Simulation summary

1. La2MgZrO6 [P21/c]: r2SCAN meta-GGA ΔHf -3.60 eV/atom
2. Cu₂Si₂O₅ [Cmcm]: r2SCAN meta-GGA ΔHf -2.08 eV/atom
3. ZrMo₂O₈ [Pmn2₁]: HSE06 hybrid DFT ΔHf -2.39 eV/atom
4. K2BeSiS4 [P2/c]: r2SCAN meta-GGA ΔHf -1.26 eV/atom
5. β-WB [Cmcm]: DFT (PBEsol) ΔHf -0.41 eV/atom [experiment: WB (I41/amd): formation enthalpy = -17 kcal/mol (298 K)]
6. TlHfO(AsO₄) [Pna2₁]: r2SCAN meta-GGA ΔHf -2.24 eV/atom
7. HoAlTeO₆ [P312]: r2SCAN+rVV10 ΔHf -2.67 eV/atom
8. LiLa₃Mg₂Ag₃As₆ [Cm]: r2SCAN meta-GGA ΔHf -0.98 eV/atom
9. CaNb₂O₄ [Pbcn]: r2SCAN meta-GGA ΔHf -2.91 eV/atom
10. Co₃VN₄ [P-43m]: r2SCAN meta-GGA ΔHf -0.25 eV/atom
11. Pb2InTe2Br [Cmcm]: r2SCAN+rVV10 ΔHf -0.53 eV/atom
12. Ni₂₉Ir₂O₃₂ [Cm]: r2SCAN+U ΔHf -1.15 eV/atom
13. Cu₂BeGeS₄ [Pmn2₁]: HSE06 hybrid DFT ΔHf -0.62 eV/atom
14. CaMnAlO₄ [Pc]: r2SCAN+U ΔHf -2.89 eV/atom
15. Zn₈SeS₇ [Pm]: r2SCAN+rVV10 ΔHf -0.95 eV/atom
16. CsW₉N₁₂ [P-62m]: r2SCAN meta-GGA ΔHf -0.41 eV/atom